DFT results

GGA-PBEsol gives RhTi$_{2}$ (001) (space group #63) (8.7-Å-thick slab) a calculated band-gap energy of 0.00 eV. As measured, bulk RhTi2 (phase not stated) has a band gap of 0 eV (a metal, no gap). rVV10 gives a 2D slab of PtSnS$_{3}$Se (space group #8) (3-layer-thick film) a calculated band-gap energy of 0.94 eV.